DFT results

Cs2PdS2 in Immm, on the lattice of Cs2PdSe2 by GGA-PBEsol -> theoretical energy band gap 0.97 eV
Mn-Au-Cu compound MnAu9Cu2 in P4/mmm by PET-OMat-S (machine-learned potential) (remark: without LO-TO splitting) -> highest Γ-point phonon frequency 155 1/cm